DFT results

Pyrrole adsorbed on amorphous Si3N4 with 4.3 NH2 and 4.3 NH per nm² (1.16 nm² cell, gas at 10 Pa) was studied in transition-state theory on optB88-vdW//r2SCAN+rVV10 (remark: not checked against measurements; one patch of a glass that a learned potential made; the slab has a lower form), where its lg θ_eq for molecular adsorption at 250 °C, with no reactions considered equals -4.9.
The reaction O-H* + MoO2Cl2 → O-MoO2Cl* + HCl at a full inhibitor layer of butyltrihydroxysilane (bound by Si(nBu)(OH)3 + H* → SiC4H11O2* + H2O; 2.8 per nm²) on amorphous SiO2 with 4.1 OH per nm² (1.45 nm² cell) was studied in optB88-vdW//r2SCAN+rVV10 (remark: not checked against measurements; an unconfirmed saddle; one patch of a glass that a learned potential made; the slab has a lower form), where its E_TS − E(separated reactants) equals 0.30 eV and its surface reaction barrier starting from the adsorbed state equals 1.35 eV.
Within scalar-relativistic r2SCAN, the Kr + Re system (two neutral atoms in free space) (lowest-energy electronic solution found) is found to have a highest occupied molecular orbital (HOMO) energy at r = 1.4 Å of -4.59 eV, a highest occupied molecular orbital (HOMO) energy at r = 1.5 Å of -4.15 eV, a highest occupied molecular orbital (HOMO) energy at r = 1.6 Å of -3.76 eV, a highest occupied molecular orbital (HOMO) energy at r = 1.8 Å of -3.30 eV, a highest occupied molecular orbital (HOMO) energy at r = 2 Å of -3.75 eV and a highest occupied molecular orbital (HOMO) energy at r = 2.2 Å of -4.28 eV.
N occupying the oxygen site in amorphous 1:3:2 In-Ga-Zn oxide (on a threefold-coordinated O site with Ga (1.84, 1.85 Å) and Zn (1.99 Å) neighbors in the pristine host) was studied in HISS (remark: a learned potential made the glass; not checked against measurements, and a related check on crystals missed; one site in one model), where its charge-state transition level (-/+) under the CBM equals 1.42 eV and its charge-state transition level (-/+) referenced to the VBM equals 2.34 eV.
Within PBE0-D3(BJ)//ωB97X-D3(BJ), the gas-phase dissociation SiCl2(OEt) → SiCl(OEt) + Cl (remark: not checked against measurements) is found to have a BDE(0 K) of 2.85 eV.
Within ωB97X-D3(BJ), gaseous Co(NMe2)2⁺ (quintet, cation of: bis(dimethylamido)cobalt) (remark: a ground state's spin is unsure) is found to have a ZPE of 4.431 eV.
Within r2SCAN ΔSCF, an O atom (neighbours Ga at 1.83 Å (which has 4 O), Ga at 1.84 Å (4 O), In at 2.25 Å (6 O); 2.84 Å from the defect) at interstitial H (charge -1; as H on metal; nearest metals In at 1.7 Å, Zn at 2.5 Å, Ga at 2.7 Å, Ga at 2.7 Å and Ga at 3.6 Å) in amorphous InGaZnO₄ generated with a cooling rate of 3 K/ps (remark: not checked against measurements; a learned potential made the glass; usually not the lowest form at this charge; includes a lasting rearrangement of the glass; without the cell's charged background, about 0.2 eV higher per unit of positive charge) is found to have a XPS chemical shift ΔE_b of the O 1s level relative to its mean in the defect-free film of -0.63 eV.
Within LAK on r2SCAN geometries, an O atom (bonded to 2 In, 1 Ga and 1 Zn; 3.53 Å from the defect) at interstitial H (charge +1; as a hydroxyl; nearest metals Ga at 2.4 Å, In at 2.6 Å, In at 2.9 Å, In at 3.1 Å and In at 3.3 Å) in amorphous indium gallium zinc oxide with an atomic ratio of In:Ga:Zn = 10:1:1 (remark: such values missed their lab check; a learned potential made the glass; includes a lasting rearrangement of the glass) is found to have a ¹⁷O quadrupole coupling constant (C_Q) of 2.39 MHz.
A surface Co atom (bonded to 9 Co, and to C and O of the adsorbate; level with the adsorbate-free surface's top heavy atom; one of 3 alike) beside intact adsorbed Mo(CO)6 on pristine Co(0001) (coverage = 1.19/nm2) was studied in r2SCAN ΔSCF on r2SCAN+rVV10 geometries (remark: its lab check passed, but had no case like this; its calibration, in a metal, may not carry over; at best metastable, as a reacted form is lower; about the mean of a spin-split line), where its BE(Co 2p3/2) relative to the Fermi edge with single-line experimental calibration equals 778.38 eV.
Within r2SCAN+rVV10, polar orthorhombic (Pca21) ZrO2 with Gd on 6.25% of the cation sites and F on 3.12% of the anion sites (stress-free, one quasi-random Zr30Gd2O62F2 cell, uniform polarization reversal with oxygen crossing the cation planes, through Pbcm) (remark: 4f levels left out) is found to have a transition-state cell volume normalized per cation site of 33.61 Å³ and a calculated band gap (at the transition state) of 4.48 eV.
dissociative electron ionisation of an isolated YCl₃(OH₂) molecule into YCl₃⁺, neutral H₂O and 2 outgoing electrons was studied in PBE0-D3(BJ)//ωB97X-D3(BJ) (remark: not checked against measurements), where its thermochemical threshold E_th(0 K) equals 11.55 eV.
Reacted XeF2 (split into Xe (with no bond to the surface) and 2 × F (on Hf)) on amorphous HfO₂ with 6.7 OH groups/nm² (coverage = 0.84/nm2) was studied in r2SCAN on r2SCAN+rVV10 geometries (remark: one small patch, and a learned potential made the glass; other products may be lower), where its vacuum level (VL) shift due to the adsorbate, referenced to the adsorbate-free surface equals 0.53 eV.
Within r2SCAN+rVV10//rev-vdW-DF2, CH₃NC(CH₃)NCH₂ on the Al-terminated (100) surface of RuAl (remark: the same calculation in rev-vdW-DF2 missed its lab check) is found to have a ΔE_ads (negative for stable adsorption) of -3.46 eV and a formation energy taking CH₄(g), NH₃(g) and H₂(g) as reference states of 3.46 eV.
Within rev-vdW-DF2//r2SCAN+rVV10, the reaction O-H* + MoO2Cl2 → O-MoO2Cl* + HCl on amorphous WO₃ with 4.1 OH/nm² (model of the native oxide on W) (in-plane cell area 1.46 nm²) (remark: r2SCAN+rVV10 missed its lab check on barriers; a lower path may exist; one patch of a glass that a learned potential made; other bonds change too) is found to have a surface reaction barrier starting from the adsorbed state of 0.43 eV and an E_TS − E(separated reactants) of -0.11 eV.
the gas-phase dissociative ionization e⁻ + Y(iPr-fmd)2 → Y(iPr-fmd)⁺ + iPr-fmd + 2 e⁻ (iPr-fmd: N,N'-diisopropylformamidinato) was studied in PBE0-D3(BJ)//ωB97X-D3(BJ) (remark: not checked against measurements), where its thermochemical threshold E_th(0 K) equals 9.52 eV.
A Ga atom (bonded to 4 O; 2.85 Å from the defect) at interstitial H (charge -1; as a hydroxyl; nearest metals In at 2.6 Å, In at 2.7 Å, In at 2.7 Å, Zn at 2.8 Å and Ga at 2.9 Å) in amorphous In-Ga-Zn oxide (In:Ga:Zn = 5:1:6) was studied in r2SCAN meta-GGA (remark: not checked against measurements; a learned potential made the glass; metals trap two of the electrons, and in HSE06 such forms are almost never as stable as charge +1; includes a lasting rearrangement of the glass; without the cell's charged background, about 0.2 eV higher per unit of positive charge; with the core hole its sign may differ), where its initial-state contribution to the Ga 1s binding energy shift from the average over Ga atoms in the defect-free film equals 0.15 eV and its initial-state Ga 1s core-level binding energy shift relative to the same atom in the defect-free structure equals 0.11 eV.
Within r2SCAN+rVV10, antipolar orthorhombic (Pbca) ZrO2 with La on 3.12% of the cation sites and Ta on 3.12% of the cation sites (stress-free, one quasi-random Zr30LaTaO64 cell) is found to have an average AIM (Bader) charge of La of 2.15 e, an average AIM (Bader) charge of Zr of 2.69 e, an average AIM (Bader) charge of Ta of 3.04 e and an average AIM (Bader) charge of O of -1.34 e.
2L HfSe₂ with antiparallel AbC-AcB stacking order (layers pressed together at 8 GPa, registry given from bottom to top, anions as capital letters) was studied in rev-vdW-DF2 with spin-orbit coupling (remark: not checked against measurements), where its calculated band gap equals 0.25 eV.
Within a collision-limit estimate on r2SCAN-D4//PBE0-D3(BJ), the gas-phase reaction V(SH)4 → V(SH)3 + SH (remark: not checked against measurements) is found to have a log₁₀ of the upper-bound high-pressure-limit rate coefficient in s⁻¹ at 200 °C of -12.4, a log₁₀ of the upper-bound high-pressure-limit rate coefficient in s⁻¹ at 300 °C of -7.1 and a log₁₀ of the upper-bound high-pressure-limit rate coefficient in s⁻¹ at 400 °C of -3.3.
the aqueous cleavage of the Ge-S bond of GeH2(OH)-SGeH3 (a cluster model of GeS2) by HBr (3 further explicit waters, etchant at 1 mol/L, its parts already together, direct path with no adduct) was studied in ωB97M-V/SMD//B3LYP-D4 (remark: this method missed its lab check), where its ΔE_elec of the reactant complex vs. separated reactants equals -43.4 kJ mol⁻¹, its electronic energy of the transition state relative to the separated reactants (Ge-Br forms, Ge-S breaks and H transfer) equals 34.2 kJ/mol and its electronic energy ΔE of the product complex referenced to the free reactants equals -12.9 kJ mol⁻¹.
The etch step (*Si)SiF3 + H2O(g) → *SiH + SiF3(OH)(g) (H2O breaking the last Si-Si back bond; once the site has reacted with 2 F2) on slab of Si(111) whose top-layer atoms are each capped with one F (A_cell = 1.15 nm²) was studied in r2SCAN+rVV10 (remark: this method missed its lab check on barriers; an adsorbed atom starts beneath the surface; other bonds change too), where its E_act (adsorbed reactants → TS) equals 0.58 eV, its relative TS energy (separated reactants = 0) equals 0.14 eV and its overall E_a (max. rise from any state to a later one, incl. desorption) equals 0.58 eV.
the reaction Al(CH3)Cl2* → Al(CH3)Cl* + Cl* on Rh(111) was studied in optB88-vdW//rev-vdW-DF2 (remark: the same calculation in rev-vdW-DF2 missed its lab check), where its activation energy from the adsorbed reactant equals 0.10 eV and its E_TS relative to the gas-phase reactant equals -1.97 eV.
a single Mo adatom at a close-packed step, with Al in every second site of its edge, of Mo(110) was studied in transition-state theory on PBEsol with r2SCAN+rVV10's prefactor (remark: the same calculation in r2SCAN+rVV10 missed its lab check on barriers; the adatom is metastable, as it's lower once it enters or rearranges the surface; the added element's arrangement is assumed; the prefactor is assumed, and may be tenfold off), where its Γ_ex per path for step descent at 25 °C equals 82 s⁻¹, its Γ_ex per path for step descent at 100 °C equals 10000 s⁻¹, its Γ_ex per path for step descent at 250 °C equals 2.4e+06 s⁻¹ and its Γ_ex per path for step descent at 400 °C equals 5e+07 s⁻¹.
Si at the coincidence interface of Ru(0001) with β-Si3N4(0001) (one solute atom per 1.58 nm², matched at 25:3 surface cells, rotated by 30°, Si3N4 strained by 2.6% and 2.6%) was studied in r2SCAN meta-GGA (remark: not checked against measurements; an idealized interface, with no sites tried inside the Si3N4), where its ΔE_seg^s, bulk Ru substitutional site → Ru fracture surface (negative if segregation is favored) equals -1.18 eV.
Within PBE0-D3(BJ), gaseous [Mg(acac)2]2 (acac: acetylacetonato) is found to have a permanent electric dipole moment of 1.02 D, a HOMO eigenvalue of -6.07 eV, a calculated HOMO/LUMO gap, ΔE_H-L of 4.82 eV, a zero-point vibrational energy of 1193.5 kJ mol⁻¹, a standard molar entropy at 298 K of 900 J/(mol K) and a harmonic vibrational frequency of the most intense IR band of 1585 cm-1.
Within r2SCAN+rVV10//rev-vdW-DF2, the reaction Al(CH3CH(CH2)CH3)(Me-amd)* → Al(CH3CH(CH2)CH3)* + Me-amd* on Al-terminated θ-CuAl2(001) (Me-amd: N,N'-dimethylacetamidinate) (remark: this method puts whole depositions too far uphill) is found to have a reaction energy at infinite separation of the adsorbed species of 0.37 eV.
F on O's site in amorphous In-Ga-Zn oxide (In:Ga:Zn = 2:1:3) (at an O site originally bonded to Zn at 1.89 Å, In at 2.05 Å, In at 2.12 Å) was studied in HISS (remark: a learned potential made the glass; not checked against measurements; one site in one model; includes a lasting rearrangement of the glass), where its charge-state transition level (-/+) under the CBM equals -0.77 eV.
interstitial H near the interface of pseudomorphic Si on Si0.75Ge0.25(001) (depth 8.2 Å in Si₀.₇₅Ge₀.₂₅ (interface 1), 2-fold Si coordination for q = +1, 1-fold for q = -1) was studied in HSE06 hybrid DFT (remark: one site in one model; this method missed its lab check), where its (+1/-1) charge transition level above the VBM of Si₀.₇₅Ge₀.₂₅ equals 0.53 eV, its thermodynamic transition level (+1/-1), energy below the conduction band edge of Si₀.₇₅Ge₀.₂₅ equals 0.48 eV, its E_t − E_v (+1/-1), Si equals 0.69 eV and its (+1/-1) charge transition level below the CBM of Si equals 0.29 eV.
Intact adsorbed HfCl4 on adsorbate-free CoSi₂(111) cut to expose an intact Si-Co-Si sandwich layer (coverage = 0.91/nm2) was studied in r2SCAN on r2SCAN+rVV10 geometries (remark: at best metastable, as a reacted form is lower), where its work function (WF) of the surface with the adsorbed species equals 5.44 eV.
An H on metal at interstitial H (charge -1) in amorphous indium gallium zinc oxide with an atomic ratio of In:Ga:Zn = 1:3:6 was studied in r2SCAN meta-GGA (remark: such values missed their lab check, which had only other elements; a learned potential made the glass; some sites include a lasting rearrangement of the glass; most sites probably have a lower form), where its mean magnitude of the ²H quadrupolar coupling constant C_Q over 16 sites equals 0.065 MHz, its smallest absolute ²H quadrupole coupling constant C_Q among 16 sites equals 0.047 MHz, its ²H C_Q magnitude (max. of 16 sites) equals 0.077 MHz, its ²H NQCC (C_Q) magnitude scatter (1σ, N = 16 sites) equals 0.011 MHz, its size of the quadrupole coupling C_Q of ²H (mean over the 4 sites where it's bonded to 1 Ga and 1 Zn) equals 0.063 MHz and its size of the quadrupole coupling C_Q of ²H (mean over the 6 sites where it's bonded to 2 Zn) equals 0.059 MHz.
the dissociation of CHClBrI into CClBrI and H in the gas phase was studied in B2GP-PLYP-D3(BJ)//ωB97X-D3(BJ) (remark: not checked against measurements), where its BDE(0 K) equals 3.84 eV.
Within PBEsol ΔSCF on r2SCAN+rVV10 geometries, a Br atom (in Br2Si; bonded to Si) of reacted SiBr4 (split into Br2Si (on Ir) and 2 × Br (on Ir)) on pristine Ir(111) (coverage = 0.98/nm2) (remark: its lab check passed, but had no case like this; other products may be lower) is found to have a BE(Br 3d5/2) relative to the Fermi edge with single-line experimental calibration of 69.12 eV.